First-principles data

* gaseous BH2(OMe), name: methoxyborane: binary-encounter-Bethe (BEB) theory on Hartree-Fock orbitals with an ωB97M-V threshold (remark: not checked against measurements) total electron-impact ionization cross section Q_ion(100 eV) 6.52 Å², total electron-impact ionization cross section Q_ion(200 eV) 5.32 Å², total electron-impact ionization cross section Q_ion(500 eV) 3.18 Å², total electron-impact ionization cross section Q_ion(1000 eV) 1.95 Å²
* gaseous MnBr2, name: manganese dibromide: binary-encounter-Bethe (BEB) theory on Hartree-Fock orbitals with an ωB97M-V threshold (remark: not checked against measurements; its ionization threshold is unsure; Hartree-Fock's electronic state may differ from DFT's) total electron-impact ionization cross section Q_ion(100 eV) 10.5 Å², total electron-impact ionization cross section Q_ion(200 eV) 8.08 Å², total electron-impact ionization cross section Q_ion(500 eV) 4.72 Å², total electron-impact ionization cross section Q_ion(1000 eV) 2.87 Å²
* gaseous S2F2, name: disulfur difluoride: binary-encounter-Bethe (BEB) theory on Hartree-Fock orbitals with an ωB97M-V threshold (remark: not checked against measurements) total electron-impact ionization cross section Q_ion(100 eV) 7.52 Å², total electron-impact ionization cross section Q_ion(200 eV) 6.36 Å², total electron-impact ionization cross section Q_ion(500 eV) 3.93 Å², total electron-impact ionization cross section Q_ion(1000 eV) 2.44 Å²
* gaseous AlMe2(NCO), name: (isocyanato)dimethylaluminium: binary-encounter-Bethe (BEB) theory on Hartree-Fock orbitals with an ωB97M-V threshold (remark: not checked against measurements) total electron-impact ionization cross section Q_ion(100 eV) 12.3 Å², total electron-impact ionization cross section Q_ion(200 eV) 9.89 Å², total electron-impact ionization cross section Q_ion(500 eV) 5.86 Å², total electron-impact ionization cross section Q_ion(1000 eV) 3.57 Å²
* gaseous HCOOH, name: formic acid: binary-encounter-Bethe (BEB) theory on Hartree-Fock orbitals with an ωB97M-V threshold (remark: not checked against measurements) total electron-impact ionization cross section Q_ion(100 eV) 4.90 Å², total electron-impact ionization cross section Q_ion(200 eV) 4.27 Å², total electron-impact ionization cross section Q_ion(500 eV) 2.69 Å², total electron-impact ionization cross section Q_ion(1000 eV) 1.68 Å²
* gaseous AsHF2, name: difluoroarsine: binary-encounter-Bethe (BEB) theory on Hartree-Fock orbitals with an ωB97M-V threshold (remark: not checked against measurements) total electron-impact ionization cross section Q_ion(100 eV) 5.24 Å², total electron-impact ionization cross section Q_ion(200 eV) 4.55 Å², total electron-impact ionization cross section Q_ion(500 eV) 2.89 Å², total electron-impact ionization cross section Q_ion(1000 eV) 1.81 Å²
* gaseous GeF2Cl, name: chlorodifluorogermyl radical: binary-encounter-Bethe (BEB) theory on Hartree-Fock orbitals with an ωB97M-V threshold (remark: not checked against measurements) total electron-impact ionization cross section Q_ion(100 eV) 7.17 Å², total electron-impact ionization cross section Q_ion(200 eV) 6.07 Å², total electron-impact ionization cross section Q_ion(500 eV) 3.76 Å², total electron-impact ionization cross section Q_ion(1000 eV) 2.33 Å²
* gaseous GaMe2(O2CH), name: (formato)dimethylgallium: binary-encounter-Bethe (BEB) theory on Hartree-Fock orbitals with an ωB97M-V threshold (remark: not checked against measurements) total electron-impact ionization cross section Q_ion(100 eV) 12.7 Å², total electron-impact ionization cross section Q_ion(200 eV) 10.6 Å², total electron-impact ionization cross section Q_ion(500 eV) 6.60 Å², total electron-impact ionization cross section Q_ion(1000 eV) 4.14 Å²
* gaseous SiH3(OSiMe3), name: (trimethylsiloxy)silane: binary-encounter-Bethe (BEB) theory on Hartree-Fock orbitals with an ωB97M-V threshold (remark: not checked against measurements) total electron-impact ionization cross section Q_ion(100 eV) 16.5 Å², total electron-impact ionization cross section Q_ion(200 eV) 12.9 Å², total electron-impact ionization cross section Q_ion(500 eV) 7.51 Å², total electron-impact ionization cross section Q_ion(1000 eV) 4.53 Å²
* gaseous BMe2(OH), name: hydroxydimethylborane: binary-encounter-Bethe (BEB) theory on Hartree-Fock orbitals with an ωB97M-V threshold (remark: not checked against measurements) total electron-impact ionization cross section Q_ion(100 eV) 9.07 Å², total electron-impact ionization cross section Q_ion(200 eV) 7.34 Å², total electron-impact ionization cross section Q_ion(500 eV) 4.37 Å², total electron-impact ionization cross section Q_ion(1000 eV) 2.66 Å²
* gaseous AuCl(PF3), name: chloro(trifluorophosphine)gold: binary-encounter-Bethe (BEB) theory on Hartree-Fock orbitals with an ωB97M-V threshold (remark: not checked against measurements; Hartree-Fock's electronic state may differ from DFT's) total electron-impact ionization cross section Q_ion(100 eV) 13.1 Å², total electron-impact ionization cross section Q_ion(200 eV) 11.1 Å², total electron-impact ionization cross section Q_ion(500 eV) 6.98 Å², total electron-impact ionization cross section Q_ion(1000 eV) 4.35 Å²
* gaseous IrF3(OH), name: trifluoro(hydroxo)iridium: binary-encounter-Bethe (BEB) theory on Hartree-Fock orbitals with an ωB97M-V threshold (remark: not checked against measurements; its ionization threshold is unsure; Hartree-Fock's electronic state may differ from DFT's) total electron-impact ionization cross section Q_ion(100 eV) 8.28 Å², total electron-impact ionization cross section Q_ion(200 eV) 7.65 Å², total electron-impact ionization cross section Q_ion(500 eV) 5.09 Å², total electron-impact ionization cross section Q_ion(1000 eV) 3.25 Å²
* gaseous n-C4F9, name: nonafluorobutyl radical: binary-encounter-Bethe (BEB) theory on Hartree-Fock orbitals with an ωB97M-V threshold (remark: not checked against measurements) total electron-impact ionization cross section Q_ion(100 eV) 13.0 Å², total electron-impact ionization cross section Q_ion(200 eV) 12.5 Å², total electron-impact ionization cross section Q_ion(500 eV) 8.55 Å², total electron-impact ionization cross section Q_ion(1000 eV) 5.52 Å²
* gaseous CHF2CF2, name: 1,1,2,2-tetrafluoroethyl radical: binary-encounter-Bethe (BEB) theory on Hartree-Fock orbitals with an ωB97M-V threshold (remark: not checked against measurements) total electron-impact ionization cross section Q_ion(100 eV) 6.87 Å², total electron-impact ionization cross section Q_ion(200 eV) 6.46 Å², total electron-impact ionization cross section Q_ion(500 eV) 4.33 Å², total electron-impact ionization cross section Q_ion(1000 eV) 2.78 Å²
* gaseous Ti(CF3)(OMe)3, name: trimethoxo(trifluoromethyl)titanium: binary-encounter-Bethe (BEB) theory on Hartree-Fock orbitals with an ωB97M-V threshold (remark: not checked against measurements; Hartree-Fock's electronic state may differ from DFT's) total electron-impact ionization cross section Q_ion(100 eV) 19.3 Å², total electron-impact ionization cross section Q_ion(200 eV) 16.8 Å², total electron-impact ionization cross section Q_ion(500 eV) 10.6 Å², total electron-impact ionization cross section Q_ion(1000 eV) 6.65 Å²
* gaseous ZrOF2, name: difluorooxozirconium: binary-encounter-Bethe (BEB) theory on Hartree-Fock orbitals with an ωB97M-V threshold (remark: not checked against measurements; Hartree-Fock's electronic state may differ from DFT's) total electron-impact ionization cross section Q_ion(100 eV) 7.29 Å², total electron-impact ionization cross section Q_ion(200 eV) 6.50 Å², total electron-impact ionization cross section Q_ion(500 eV) 4.21 Å², total electron-impact ionization cross section Q_ion(1000 eV) 2.65 Å²
* gaseous ZrF4(py), name: tetrafluoro(pyridine)zirconium: binary-encounter-Bethe (BEB) theory on Hartree-Fock orbitals with an ωB97M-V threshold (remark: not checked against measurements; Hartree-Fock's electronic state may differ from DFT's) total electron-impact ionization cross section Q_ion(100 eV) 17.3 Å², total electron-impact ionization cross section Q_ion(200 eV) 15.1 Å², total electron-impact ionization cross section Q_ion(500 eV) 9.59 Å², total electron-impact ionization cross section Q_ion(1000 eV) 6.00 Å²